Calculated properties

Neutral In on the Ga site (InGa) (10-fold site) in Ag₆InGa₈ (R3̄) (30-atom cell) was studied in r²SCAN, where its average outward displacement of the defect's nearest neighbors equals 0.086 Å and its maximum displacement of a host atom from its unrelaxed position equals 0.208 Å. Within rSCAN, HfTaAl₄ (F4̄3m) is found to have a DOS within ~0.4 eV of E_F of 0.429 states/eV per atom.